First-principles data

low-temperature tetragonal La₂NiO₄ by r2SCAN+U => mean Bader charge (La) 2.10 e, mean Bader charge (Ni) 1.26 e, mean Bader charge (O) -1.36 e